zinc-blende CdSe by DFT-PBE → K0 45 GPa; vs expt.: CdSe (P63mc): bulk modulus 53.2 GPa (ultrasonics)